Simulation summary

| Crystal | Case | Method | Remark | Stable charge with the Fermi level at the VBM of amorphous In3GaZn2O8 [e] | Stable charge with the Fermi level at the CBM of amorphous In3GaZn2O8 [e] |
|---|---|---|---|---|---|
| indium interstitial close to the amorphous HfO2/amorphous In3GaZn2O8 interface | 2.3 Å into the amorphous In3GaZn2O8 from interface 1, bonded to 5 O at charge +3, bonded to 1 In + 4 O at charge +1 | HISS | one site in one model; shallow levels aren't counted; includes a wider rearrangement of the stack | 3 | 1 |